DFT results

Q: What does r2SCAN give for ZnCu₁₅ (space group No. 123)?
A: The mean net atomic charge of Cu from Bader analysis is -0.02 e and the mean net atomic charge of Zn from Bader analysis is 0.24 e.

Q: What does r2SCAN give for Rh₂BaGeP (space group No. 107)?
A: The real part of the dielectric function at 633 nm is 4.1 and the imaginary dielectric function ε2(633 nm) is 13.

Q: What does r2SCAN give for Ga₂HfSc₂ (space group No. 127)?
A: The Sc-site μ_spin magnitude (incl. SOC) is 0.16 Bohr magnetons, the Hf-site μ_spin magnitude (incl. SOC) is 0.37 Bohr magnetons and the total spin magnetic moment with spin-orbit coupling is 1.31 μB per formula unit.

Task: estimate the r2SCAN result for EuCsP₄O₁₂ (space group No. 14).
Answer: saturation magnetic polarisation Js 0.28 T

Q: What does r2SCAN give for HfIn2Ga (space group I4/mmm)?
A: The DOS at the Fermi level (SOC included) is 0.25 per eV per atom.

Task: estimate the r2SCAN result for AlZnNi₃Y (space group No. 10).
Answer: single-crystal elastic constant C11 220 GPa, single-crystal elastic constant C12 99.5 GPa, single-crystal elastic constant C13 80.3 GPa, single-crystal elastic constant C22 242 GPa, single-crystal elastic constant C23 90.6 GPa and single-crystal elastic constant C33 211 GPa

Task: estimate the r²SCAN+rVV10 result for SnTeSe₃ (space group No. 186).
Answer: enthalpy of formation -0.2 eV per atom

Task: estimate the r2SCAN result for Zn₂ScSi₂ (space group No. 12).
Answer: optical reflectivity R at 450 nm 50 %, optical reflectivity R at 550 nm 52 %, optical reflectivity R at 633 nm 53 % and optical reflectivity R at 650 nm 54 %